According to PBEsol, Cd$_{2}$Zr in Fd-3m, no. 227 (at the lattice parameters of ZrZn$_{2}$) has a bulk modulus of 289 GPa.